{"formula": "tetragonal PdCu5Au4 intermetallic", "sg": "P4/mmm, No. 123", "xc": "r2SCAN", "total DOS at the Fermi energy calculated with SOC [per eV per atom]": 0.28}
{"formula": "monoclinic MgAu2Zn2Ga2 intermetallic", "sg": "C2/m, No. 12", "xc": "r2SCAN", "L* value": 84, "CIELAB red-green coordinate a*": -1, "CIELAB b* (+ yellow, − blue)": -8, "CIELAB chroma": 8}